r2SCAN run on Nd2Ta2O7Cl2 (C2/m) finished: bulk modulus B = 141 GPa
r2SCAN run on paramontroseite VO2 (Pnma) finished: modulus of rigidity = 60 GPa, E = 148 GPa
r2SCAN run on SrFe2O6 (P-31m) finished: magnetic moment = 0.00 μB/atom
the RPA on parting layers (on PBEsol's orbitals, with r2SCAN+rVV10's spacing and relaxation) run on ilmenite-type TiSnO3 (R-3) finished: RPA interlayer binding energy = 12.6 meV Å⁻²
r2SCANh run on Ca2CdN2 (I4/mmm) finished: volume per atom = 17.1 Å³/atom
r2SCAN run on Al1 Cu4 Er1 (P-6m2) finished: ΔEf = -0.27 eV atom⁻¹
r2SCAN run on (010)-oriented Cs1 La1 Te3 Zn1 surface (Cmcm) finished: surface formation energy = 0.19 J/m²
r2SCAN+rVV10 run on Mo3S4 (R-3) finished: bulk modulus B = 77 GPa
HSE06 run on orthorhombic neodymium gallium oxide (remark: 4f levels left out) finished: calculated E_gap = 5.60 eV [experiment: band gap = 3.8 eV (single crystal)]
r2SCAN run on (001)-oriented Pt4 Ta11 surface (P42/mnm) finished: surface formation energy = 2.75 J/m²
r2SCAN+rVV10 run on As16 Au1 In15 (I-43m) finished: magnetic moment = 0.00 μB/atom
r2SCAN+rVV10 run on (213)-oriented In2 La1 Ni2 surface (I4/mmm), without spin polarization finished: surface formation energy = 1.27 J/m²
r2SCAN run on Fe1 Mn1 Zr1 (Cmcm) finished: modulus of rigidity = 58 GPa, E = 139 GPa
r2SCAN run on CaTe3O8 (C2/c) finished: ΔEf = -1.54 eV atom⁻¹
r2SCAN run on As1 In1 O3 (R3m) finished: ΔEf = -1.52 eV atom⁻¹
HSE06 run on Mo1 Se1 Te1 (P-3m1) finished: calculated E_gap = 0.88 eV